1. Co3Rh2Ir4 in C2/m: DFT (r2SCAN) B$_{0}$ 281 GPa
2. BaSr$_{2}$MgSe$_{4}$ in Cmcm: r²SCAN+rVV10 B$_{0}$ 42 GPa
3. BeP2 in P21/c: DFT (r2SCAN) B$_{0}$ 87 GPa
4. Gd3Lu5O12 in P1: DFT (r2SCAN) B$_{0}$ 154 GPa
5. AgAl(SeO$_{4}$)$_{2}$ in P$\bar{3}$: DFT (r2SCAN) B$_{0}$ 41 GPa
6. C$_{20}$H$_{10}$F$_{2}$N$_{2}$O$_{2}$ in P$\bar{1}$: r²SCAN+rVV10 B$_{0}$ 14 GPa
7. V$_{2}$MoTe$_{5}$Se in Cm: r²SCAN+rVV10 B$_{0}$ 33 GPa
8. La$_{3}$Pd$_{3}$Ge in Imm2: DFT (r2SCAN) B$_{0}$ 72 GPa